{"formula": "Ag2Ga2TeS3", "sg": "C2, #5", "xc": "HSE06 hybrid DFT", "magnetic moment [μB per atom]": 0.00}
{"formula": "rutile GeO2", "xc": "B3LYP", "magnetic moment [μB per atom]": 0.00}